Calculations on the reaction N(surface) + 3 HF(g) → 3 F(surface) + NH3(g) on initially clean NbN(100) with 5.2 nm⁻² of N replaced, each by 3 F (0.78 nm² cell) with r²SCAN+rVV10 (remark: not checked against measurements; a rebuilt layer, which a real surface needn't reach; the slab may be too thin) yield an average ΔE of reaction over the coverage range from zero to the present coverage of -3.23 eV and a mean differential reaction energy over the coverage step from 2.6 per nm² to this coverage of -2.67 eV. Calculations on a Ni atom (bonded to 4 C, and to 3 Ru of the surface) of intact adsorbed NiCp2 on Ru(0001)-(2×2) with 0.25 ML of O in hcp sites (coverage 0.99 per nm²) with r²SCAN ΔSCF on r²SCAN+rVV10 geometries (remark: its lab check passed, but had no case like this; partly dissociated, with a bond stretched by over 18%; its calibration, in a metal, may not carry over; less sure for a transition metal in a compound) yield a Ni 2p3/2 BE (vs. E_F, one-point calibration to experiment) of 851.77 eV. With r²SCAN, we obtain for Ge-site C impurity at the 90-degree Shockley partial dislocation in Ge (Fd-3m, no. 227) (Burgers vector 1/6⟨112⟩, line along ⟨110⟩, glide plane (111), core structure: glide set, with the single-period reconstruction, one defect per 16.1 Å of line) a nearest-neighbour distance of C in the bulk, charge state 0 of 2.10 angstrom, a q_Löwdin(C), bulk, defect charge 0 of -0.61 e and a defect-induced volume change upon relaxation in the bulk, charge 0 of -27.0 Å3. With optB88-vdW//rev-vdW-DF2, we obtain for the reaction Ni(acac)2* → Ni(CH3C(O)CHC(CH2)O)(acac)* + H* on Ni/Si-terminated NiSi(010) (axes b < a < c) (acac: acetylacetonate) (remark: this method puts whole depositions too far uphill) a reaction energy for separately adsorbed reactants and products of -0.53 eV. With optB88-vdW//rev-vdW-DF2, we obtain for Hf(CH3O)(MeCp)2(CH2) adsorbed on Hf/N-terminated HfN(100) (remark: the same calculation in rev-vdW-DF2 missed its lab check) a reaction energy to form it from solid hafnium and gaseous CH4, H2O and H2 of 8.89 eV. Calculations on the Nb–vacancy complex (Nb_Hf–v_O) in monoclinic HfO2 (in its lowest form at each charge) with DD-r²SCAN (remark: not checked against measurements) yield a donor level (+1/0) above E_v of 4.28 eV, a ∂(ε(+1/0) − E_VBM)/∂P of 12 meV/GPa and a pressure derivative of the (+1/0) level depth below the conduction-band minimum of -4 meV/GPa. With r²SCAN+rVV10, we obtain for the reaction La-O-H* + ZrCl4 → La-O-ZrCl3* + HCl (next cycle's ligand exchange; following O-H* + LaCp3 → O-La(C5H5)2* + CpH and then O-La(C5H5)2* + H2O → O-La(C5H5)(OH)* + CpH and then O-La(C5H5)(OH)* + H2O → O-La(OH)2* + CpH; the grafted La is bonded to two O and two OH of the surface) on (101) face of α-cristobalite (SiO2) bearing 4.9 single silanols (≡Si–OH) per square nanometre (1.63 nm² cell) (remark: the starting surface has a lower form) a vacuum-aligned highest occupied eigenvalue of the initial slab of -7.07 eV, a slab LUMO energy relative to vacuum before the reaction step of -1.37 eV, a position of the slab's highest filled level on the vacuum scale following the reaction and release of any volatile product of -7.66 eV and a slab ε_LUMO referenced to the vacuum level (after the step, any evolved gas removed) of -2.77 eV. Calculations on Zn on Al's site next to Zn on Al's site in α-Al2O3 (R-3c) (charge 0, spin 1, about Ci symmetry, nucleus: Al with 6 O at 1.84 to 2.00 Å, 1.85 Å from the atom with the most spin, mean of 2 alike) with DD-PBE0 on HSE06 geometries (remark: HSE06, which gave the structure, may spread the hole too far) yield an aluminum-27 nuclear quadrupole coupling eQV_zz/h of 2.13 MHz and a spin density integrated over the atom's Voronoi cell of -0.006 electrons. With r²SCAN, we obtain for a Zn atom (neighbours O at 1.91, 1.96 and 2.13 Å; H at 1.79 Å; nearest metal Zn at 2.67 Å; 1.79 Å from the defect) at an O vacancy holding one H (charge -1; as H on metal; the missing O was bonded to 1 In and 3 Zn; nearest metals Zn at 1.8 Å, Zn at 2.0 Å, Zn at 2.2 Å, In at 2.7 Å and Zn at 3.0 Å) in amorphous oxide of In and Zn in the atomic ratio 1:5 (remark: such values missed their lab check; a learned potential made the glass; it may ionize in a larger cell; metals trap two of the electrons, and in HSE06 such forms are almost never as stable as charge +1; includes a lasting rearrangement of the glass) a ⁶⁷Zn quadrupolar coupling constant C_Q of -25.0 MHz and an asymmetry parameter of the nuclear quadrupole interaction of 0.33. Calculations on the Al–Ti complex (Al_Ga–Ti_Ga) in β-Ga2O3 (charge 0, spin 1/2, on the Ga site with 6 O at a mean 2.00 Å and the Ga site with 6 O at a mean 2.00 Å, about C1 symmetry, nucleus: Ga with 6 O at 1.93 to 2.08 Å, 3.08 Å from the atom with the most spin) with r²SCAN on HSE06 geometries yield a C_Q(⁶⁹Ga) of 7.27 MHz and a spin density integrated over the atom's Voronoi cell of 0.011 electrons. With HSE06 on r²SCAN geometries, we obtain for an In atom (with a share of the trapped electrons; neighbours O at 2.10, 2.19, 2.21, 2.34 and 2.50 Å; nearest metal In at 2.74 Å; 2.72 Å from the defect) at interstitial H (charge -1; as a hydroxyl; nearest metals In at 2.6 Å, In at 2.7 Å, In at 2.7 Å, In at 3.0 Å and In at 3.1 Å) in amorphous 4:1:1 indium-gallium-zinc oxide (remark: such values missed their lab check, which had only other elements; a learned potential made the glass; it may ionize in a larger cell; metals trap two of the electrons, and in HSE06 such forms are almost never as stable as charge +1; the sign means little, as η is near 1) an indium-115 quadrupolar coupling C_Q of 333 MHz and an asymmetry parameter of the nuclear quadrupole interaction of 0.94. With LAK on r²SCAN geometries, we obtain for Be-doped Si3Ge (P-4m2, 2.08% of Si sites substituted, 7.5×10²⁰ cm⁻³) (ordered alloy, periodic array of neutral dopants, site beside 2 Si and 2 Ge, at the undoped r2SCAN lattice, site symmetry mm2, no spin-orbit coupling) (remark: not checked against measurements; another form is close in energy, and other methods may prefer it) an energy of the conduction valley at 0.33 along Γ→Z above the CBM, undoped host of 0.156 eV and a change upon doping in the energy offset from the CBM of the conduction valley at fractional position 0.33 on the path from Γ to Z of 0.004 eV. Calculations on Ti replacing Al near the interface of an amorphous Al2O3 layer on amorphous InGa3Zn2O8 (0.0 Å into the amorphous InGa3Zn2O8 from interface 1, at a site bonded to 5 O, Fermi level at the VBM of amorphous InGa3Zn2O8, against hcp Ti and fcc Al) with r²SCAN (remark: one site in one model; not checked against measurements) yield an E_form(q = +1) of -2.10 eV. Calculations on an In atom (neighbours O at 2.02, 2.04, 2.07, 2.18 and 2.40 Å; nearest metal Ga at 2.90 Å; 2.54 Å from the defect) at an O vacancy (charge +2; the missing O was bonded to 1 In and 2 Ga; nearest metals Ga at 2.4 Å, In at 2.5 Å, Ga at 3.4 Å, In at 3.4 Å and Ga at 3.4 Å) in amorphous In-Ga-Zn oxide (In:Ga:Zn = 2:3:1) with r²SCAN (remark: such values missed their lab check, which had only other elements; a learned potential made the glass; includes a lasting rearrangement of the glass) yield an indium-115 quadrupolar coupling C_Q of 307 MHz and an asymmetry parameter of the nuclear quadrupole interaction of 0.52. Calculations on an O atom (neighbours Ga at 1.90 Å (which has 4 O), Ga at 1.90 Å (4 O), Ga at 1.95 Å (4 O); 2.37 Å from the defect) at an O vacancy (charge +2; the missing O was bonded to 2 Ga and 2 Zn; nearest metals Ga at 2.2 Å, Zn at 2.4 Å, Ga at 2.4 Å, Zn at 2.7 Å and Zn at 2.8 Å) in amorphous oxide of Ga and Zn in the atomic ratio 2:1 with HSE06 on r²SCAN geometries (remark: such values missed their lab check; a learned potential made the glass) yield a ¹⁷O QCC (C_Q) of 7.48 MHz and an asymmetry parameter of the nuclear quadrupole interaction of 0.27. Calculations on single V atom on S-deficient freestanding monolayer 1T-PtS2, with a closest pair of S atoms removed from the top and bottom surfaces (where it lands, in a periodic sheet of 46 atoms) with r²SCAN+rVV10 yield an E_HOMO − E_vac (atom side) of -5.96 eV and an E_LUMO − E_vac (atom side) of -4.87 eV. Calculations on a Be substitutional on Y in YAG (Y3Al5O12) (Ia-3d, no. 230) with HSE (remark: the host's gap may be too narrow; not checked against measurements) yield an acceptor level (0/−1) above E_v of 1.31 eV and an acceptor level (0/−1) below E_c of 4.98 eV. With a mean-field microkinetic model on optB88-vdW//rev-vdW-DF2 (worse than guessing on published processes), we obtain for WO2Cl2/SiCl4/H2 thermal ALD of WSi2 (dosed in that order) on Si-terminated t-WSi2(112) (t = tetragonal) (doses: 10 Pa for 2 s then 100 Pa for 10 s then 100 Pa for 10 s, with 5 s purges) (remark: this model missed its lab check; some by-products' volatility is assumed; saturation is unsure, as dense layers rebuild the surface; no growth of WSi2, with solid SiO2 favoured; that may be false, as this functional puts deposition too far uphill) a net Si atom uptake per ALD cycle at 300 °C of -0.0070 atoms/nm², a net W atom uptake per ALD cycle at 300 °C of 0.00 atoms/nm², a net Si atom uptake per ALD cycle at 400 °C of -0.018 atoms/nm² and a net W atom uptake per ALD cycle at 400 °C of 0.00 atoms/nm². With optB88-vdW//rev-vdW-DF2, we obtain for CH3CHC* → CH2CHC* + H* on the Sc/Si-terminated ScSi(010) surface (lattice constants c < a < b) (remark: the same calculation in rev-vdW-DF2 missed its lab check) an E_a from the adsorbed reactant of 0.86 eV. With HSE06+D3(BJ), we obtain for a Se vacancy with one F atom added, near the a-Al2O3/ML-WSe2 interface (1.6 Å into the monolayer WSe2 from interface 1) (remark: one site in one model; includes a wider rearrangement of the stack; not checked against measurements) an E_pass with F2 molecules, E_F at midgap of monolayer WSe2, negative means exothermic of -4.47 eV and a passivation reaction energy (negative if exothermic) from HF, releasing 1/2 H2 (Fermi level at mid-gap of monolayer WSe2) of -1.57 eV. With HSE, we obtain for B_Si near the nitrided SiO2/4H-SiC(11-20) interface (1.9 Å into the 4H-SiC from interface 1) (remark: one site in one model; shallow levels aren't counted) a thermodynamically stable charge state with E_F at the 4H-SiC valence band maximum of 1 e and a stable charge q for a Fermi energy at the 4H-SiC conduction-band edge of -1 e. With harmonic transition-state theory on RPBE//rev-vdW-DF2, we obtain for the reaction Al(CH3CH(CH2)CH3)2(Me-amd)* → Al(CH3CH(CH2)CH3)(Me-amd)* + CH3CH(CH2)CH3* on Al/Cu-terminated θ-CuAl2(101) (Me-amd: N,N'-dimethylacetamidinate) (remark: the reactant is unbound in this method, so this means little) a log₁₀ of the forward rate constant k_f (s⁻¹) at 200 °C of 9.1, a log₁₀ of the forward rate constant k_f (s⁻¹) at 300 °C of 9.7 and a log₁₀ of the forward rate constant k_f (s⁻¹) at 400 °C of 10.1. With PBEsol (partly with r²SCAN force constants) + T-matrix and Boltzmann transport, we obtain for a Sc substitutional on Zn in ZnInGaO4 (R3m, no. 160) (ordered model, charge +1, no free-carrier scattering, 1e20 defects/cm³, 300 K, relaxation-time approximation) (remark: the same calculation in r2SCAN missed its lab check on dopants that give free carriers; the defect's scattering is probably a little low; the real, disordered material conducts heat much less well) a MFP at the 50% point of the phonon thermal conductivity accumulation function of 180 nm. With DD-RSH-CAM, we obtain for a Re substitutional on Ta in anosovite-type Ta3N5 (on the 8f site with 6 N neighbours at a mean 2.09 Å) a maximum stable charge state of 2 e and a lowest stable net charge of -1 e. With HSE06 ΔSCF on r²SCAN geometries, we obtain for an O atom (neighbours Ga at 1.81 Å (which has 4 O), In at 2.14 Å (6 O), In at 2.21 Å (5 O); 3.12 Å from the defect) at an O vacancy (charge 0; the missing O was bonded to 1 In, 1 Ga and 2 Zn; nearest metals Ga at 1.7 Å, Zn at 2.0 Å, In at 2.4 Å, Zn at 2.5 Å and Ga at 3.2 Å) in amorphous 3:2:1 indium-gallium-zinc oxide (remark: not checked against measurements; a learned potential made the glass) an O 1s binding energy relative to the average for oxygen in the defect-free film of -0.22 eV. With rev-vdW-DF2, we obtain for SiH4(a) → SiH3(a) + H(a) on Si-terminated TaSi2(10-12) predosed to a coverage of 17.7 Ta atoms/nm² (1.53 nm² cell) (remark: the layer has a lower arrangement that the search missed) a TS Si···H distance (bond cleavage) of 2.21 angstrom, a ν‡ (magnitude of the imaginary frequency, fixed slab) of 428 cm⁻¹, a transition-state net Bader charge of the adsorbate of -1.29 e and a ZPE correction to the forward barrier of -0.09 eV. Calculations on Ni substituting for Co at the coincidence interface of Si-terminated CoSi2(111) with β-Si3N4(0001) (most stable site, one solute atom per 0.49 nm², matched at 4:1 surface cells, rotated by 0°, Si3N4 strained by -1.2% and -1.2%) with r²SCAN (remark: an idealized interface, with no sites tried inside the Si3N4) yield a d_min(Ni-Si) at the Ni solute of 2.29 angstrom, a Bader charge of solute Ni of -0.81 e and a Voronoi volume of the Ni solute of 12.7 Å3. Calculations on Co6 cluster adsorbed on the clean (-111) surface of monoclinic ZrO2 (lowest form found, unreacted with the surface) with rev-vdW-DF2 (remark: the same calculation in r2SCAN+rVV10 missed its lab check) yield an energy per atom relative to the bulk metal of 1.72 eV, an E_bind per atom, free-atom reference (positive = stable) of 3.45 eV, a fragmentation energy into adsorbed clusters of 4 and 2 atoms of 2.18 eV and a fragmentation energy into adsorbed clusters of 3 and 3 atoms of 2.16 eV. With r²SCAN, we obtain for an O atom (bonded to 3 In and 1 Zn; 2.89 Å from the defect) at an O vacancy with one H 3.1 Å away (charge -1; as H on metal; the missing O was bonded to 3 In; the metals nearest to the vacant site are In at 1.5 Å, In at 2.1 Å, In at 2.4 Å, Zn at 2.4 Å and In at 3.6 Å) in amorphous oxide of In and Zn in the atomic ratio 2:1 (remark: such values missed their lab check; a learned potential made the glass; it may ionize in a larger cell; metals trap two of the electrons, and in HSE06 such forms are almost never as stable as charge +1; includes a lasting rearrangement of the glass) a ¹⁷O QCC (C_Q) of 2.86 MHz and an asymmetry parameter of the nuclear quadrupole interaction of 0.36. With r²SCAN, we obtain for zirconium-doped In2O3 (Ia-3) containing 4.8×10²⁰ cm⁻³ of substitutional Zr_In (1.56% of that sublattice) (periodic array of neutral dopants, site beside 6 O, at the undoped r2SCAN lattice, site symmetry 2, no spin-orbit coupling) (remark: not checked against measurements; another form is close in energy, and other methods may prefer it) a n/N_D of 1. Calculations on a Zn atom (bonded to 4 O; 3.68 Å from the defect) at an O vacancy holding one H (charge -1; as H on metal; the missing O was bonded to 2 In, 1 Ga and 1 Zn; nearest metals Ga at 1.8 Å, In at 2.1 Å, In at 2.2 Å, Zn at 2.2 Å and In at 3.5 Å) in amorphous In-Ga-Zn oxide (In:Ga:Zn = 5:1:3) with LAK on r²SCAN geometries (remark: such values missed their lab check; a learned potential made the glass; it may ionize in a larger cell; metals trap two of the electrons, and in HSE06 such forms are almost never as stable as charge +1) yield a ⁶⁷Zn quadrupolar coupling constant C_Q of 17.0 MHz. Calculations on the reaction cyclo[C(CH2CH2)CHCHCHCH]* → cyclo[C(CH2CH)CHCHCHCH]* + H* on Ir(100) with harmonic transition-state theory on RPBE//rev-vdW-DF2 yield a log₁₀ of the forward rate constant k_f (s⁻¹) at 200 °C of 11.7, a log₁₀ of the forward rate constant k_f (s⁻¹) at 300 °C of 11.9, a log₁₀ of the forward rate constant k_f (s⁻¹) at 400 °C of 12.1 and a log10 of the reverse rate constant in s⁻¹ at 300 °C, per site at unit coverages of 7.3.